amorphous 43.9In₂O₃-36GeO₂-20.1ZrO₂ (mol%) by r²SCAN+rVV10 (remark: a learned potential made the glass) -> ε∞ 4.10, εs 15.7